First-principles data

When tetragonal As2 Co2 Nd1 [I4/mmm, #139] is calculated with r2SCAN, the electronic density of states near the Fermi level (within about 0.2 eV) is 0.622 states/eV per atom, the spin polarization ratio near the Fermi energy is 27.20 % and the max. atomic spin moment m<sub>s</sub> is 2.813 μB.
We ran HISS on the (100) surface of CoGe2 [C2/m] (3.6 Å film) (remark: doubtful) and found that its electronic density of states near the Fermi level (within about 0.2 eV) is 0.281 states/eV per atom.
When BaRh2GaAs [I4mm] is calculated with PBEsol, the electronic density of states near the Fermi level (within about 0.2 eV) is 0.303 states/eV per atom, the shear modulus (VRH average) is 44.45 GPa, the aggregate Young's modulus Y (VRH) is 110.5 GPa, the single-crystal elastic constant C11 is 157.6 GPa, the single-crystal elastic constant C12 is 64.75 GPa and the single-crystal elastic constant C13 is 50.34 GPa.
We ran PBEsol on a (110) slab of cubic Cr1 Ga1 Ir1 Ru1 [F-43m, #216] (8.4 Å thick layer) (remark: not the ground state) and found that its electronic density of states near the Fermi level (within about 0.2 eV) is 1.023 states/eV per atom, its spin polarization ratio near the Fermi energy is 48.07 % and its max. atomic spin moment m<sub>s</sub> is 2.160 μB.
We ran LDA (VWN) on a (110) slab of tetragonal In1 Nb1 Zr2 [P4/mmm, #123] (9.9 Å thick layer) and found that its electronic density of states near the Fermi level (within about 0.2 eV) is 1.332 states/eV per atom.
When a (010) slab of monoclinic Ag6 Ga5 Zn1 [C2/m, #12] (4.4 Å thick layer) is calculated with HSE06 (remark: doubtful), the electronic density of states near the Fermi level (within about 0.2 eV) is 0.499 states/eV per atom.
We ran PBEsol on a (001) slab of tetragonal Nb2 Ti3 [I4/mmm, #139] (21.8 Å thick layer) and found that its electronic density of states near the Fermi level (within about 0.2 eV) is 1.665 states/eV per atom.
When a (101) slab of tetragonal Mo5 Ta1 W4 [P4/mmm, #123] (12.4 Å thick layer) is calculated with HSE06 (remark: doubtful), the electronic density of states near the Fermi level (within about 0.2 eV) is 0.542 states/eV per atom.